NbB2 in P6/mmm, Fe migration by the vacancy mechanism, on Nb's site, paired with a vacancy of Nb | RPBE on r²SCAN geometries | m_Fe at the TS: 1.14 μ_B